Computed values

Task: estimate the r2SCAN result for monoclinic copper germanium sulfide (biaxial ε_∥ = -1%, (100) plane).
Answer: harmonic mean of the directional hole effective masses 0.325 m_0, E(ε) − E(0) 2.125 meV atom⁻¹ and avg. in-plane stress (+ = tension) -1.697 GPa

Q: What does rVV10 give for indium monoselenide [C2/m, No. 12] (ε_biax = -1.5% in the (100) plane, all other strains zero) (remark: doubtful: it relaxed to a cell whose proportions differ from the given one's by over 8%)?
A: The harmonic mean of the directional hole effective masses is 0.240 m_0, the E(ε) − E(0) is 2.971 meV atom⁻¹ and the avg. in-plane stress (+ = tension) is -1.179 GPa.
In experiments on unstrained InSe (γ, R3m), the hole mass is 0.73 m_e (in the basal plane, photoluminescence).

Task: estimate the N12 result for Zn3P2O8 [P-1].
Answer: harmonic mean of the directional hole effective masses 2.092 m_0

Q: What does r²SCAN+D3(BJ) give for C₈H₁₈P₂O₄ [C2/m, No. 12] (remark: doubtful)?
A: The harmonic mean of the directional hole effective masses is 4.445 m_0.

Q: What does mBJ give for MgCd₃S₄ [R3m, No. 160]?
A: The harmonic mean of the directional hole effective masses is 0.668 m_0.

Task: estimate the mBJ result for Ga₄PAsBiSb [Pm, No. 6] (remark: doubtful: the gap is so narrow that the bands may be inverted).
Answer: harmonic mean of the directional hole effective masses 0.058 m_0

Q: What does MGGAC give for LaCu₂BiO₂Se₂ [P4mm, No. 99] (remark: doubtful)?
A: The harmonic mean of the directional hole effective masses is 1.386 m_0.

Task: estimate the LDA result for Ga₂TeSe₄ [I4/m, No. 87] (-1% [001] uniaxial strain).
Answer: harmonic mean of the directional hole effective masses 0.926 m_0

Q: What does r²SCAN+rVV10 give for ZrTeSe₄ [C2/m, No. 12] (biaxial ε_∥ = +3%, (100) plane) (remark: doubtful)?
A: The harmonic mean of the directional hole effective masses is 0.162 m_0.

Q: What does HSE06 give for Ba₂MnP₂O₈ [C2/m, No. 12] (biaxial ε_∥ = +0.8%, (001) plane) (remark: doubtful)?
A: The harmonic mean of the directional hole effective masses is 1.734 m_0.

Task: estimate the r2SCAN result for Rb4Te3Se [Pm] (-3% biaxial strain in the (001) plane).
Answer: harmonic mean of the directional hole effective masses 0.642 m_0, E(ε) − E(0) 6.891 meV atom⁻¹ and avg. in-plane stress (+ = tension) -1.014 GPa

Q: What does TASK give for ScPbIO₆ [P312, No. 149]?
A: The harmonic mean of the directional hole effective masses is 0.694 m_0.

Task: estimate the r²SCAN+rVV10 result for α-NiMoO4 [C2/m] (remark: doubtful).
Answer: harmonic mean of the directional hole effective masses 2.787 m_0

Task: estimate the r²SCAN+D3(BJ) result for BiSe2 [C2/m] (+1.5% biaxial strain in the (001) plane).
Answer: harmonic mean of the directional hole effective masses 0.246 m_0, E(ε) − E(0) 3.844 meV atom⁻¹ and avg. in-plane stress (+ = tension) 1.492 GPa

Task: estimate the r²SCAN+D3(BJ)-ATM result for C₄H₆N₄O₃S₂ [P1̄, No. 2] (remark: doubtful).
Answer: harmonic mean of the directional hole effective masses 6.186 m_0

Task: estimate the r²SCAN+D3(BJ) result for tetradymite-type Bi₂Se₂Te (+3.6% axial strain along [0001] at fixed cross-section) (remark: doubtful: two programs disagree under rev-vdW-DF2).
Answer: harmonic mean of the directional hole effective masses 0.681 m_0

Q: What does r2SCAN give for SrHgGeSe₄ [Ama2, No. 40] (pressurized to 3 GPa)?
A: The harmonic mean of the directional hole effective masses is 0.539 m_0.

Q: What does PBEsol give for CaHfN₂ [Pmmn, No. 59]?
A: The harmonic mean of the directional hole effective masses is 0.582 m_0.

Q: What does r2SCAN give for Mg2Hg3Te5 [I-4m2]?
A: The harmonic mean of the directional hole effective masses is 0.175 m_0 and the median photon energy of the optical transitions is 3.657 eV.

Q: What does SCAN give for W₂MoSe₆ [P6̄m2, No. 187] (biaxial ε_∥ = -1.5%, (0001) plane)?
A: The harmonic mean of the directional hole effective masses is 0.582 m_0.

Q: What does SCAN+rVV10 give for Sr2TeCl2 [R-3m]?
A: The harmonic mean of the directional hole effective masses is 0.713 m_0.

Task: estimate the r2SCAN result for KBiSSe [Cm, No. 8] (remark: doubtful).
Answer: harmonic mean of the directional hole effective masses 1.694 m_0

Q: What does PBEsol give for CaV2O6 [C2/m] (-1.5% uniaxial strain along [010], other dimensions held) (remark: doubtful)?
A: The harmonic mean of the directional hole effective masses is 3.905 m_0.

Q: What does WC give for YNaPb2S4 [P2/m]?
A: The harmonic mean of the directional hole effective masses is 0.402 m_0.

Task: estimate the r²SCAN+D3(BJ) result for C6Al2Cl10N2S4 [P-1] (-1% uniaxial strain along [001]) (remark: doubtful).
Answer: harmonic mean of the directional hole effective masses 2.804 m_0

Q: What does LDA give for In2PbCl2Br2 [C2/m] (+2.4% biaxial strain in the (001) plane, other dimensions held)?
A: The harmonic mean of the directional hole effective masses is 0.829 m_0.

Task: estimate the r2SCAN result for Al₇PAs₂Sb₄ [R3m, No. 160] (pressurized to 6 GPa).
Answer: harmonic mean of the directional hole effective masses 0.306 m_0

Q: What does TPSS give for SrO6Br2 [C2/c]?
A: The harmonic mean of the directional hole effective masses is 2.356 m_0.

Q: What does PBEsol give for Rb₂CaMgSb₂ [P4̄m2, No. 115] (fixed Rb₂CaMgBi₂ cell) (remark: doubtful)?
A: The harmonic mean of the directional hole effective masses is 0.832 m_0.

Task: estimate the r²SCAN+D3(BJ) result for C₆BrI₂N₃O₆ [C2, No. 5].
Answer: harmonic mean of the directional hole effective masses 1.718 m_0

Q: What does r2SCAN give for K3AlF6 [I4/mmm] (remark: doubtful)?
A: The harmonic mean of the directional hole effective masses is 5.907 m_0.

Task: estimate the PBEsol result for Ba₂Ti₂SnO₈ [C2/m, No. 12].
Answer: harmonic mean of the directional hole effective masses 1.379 m_0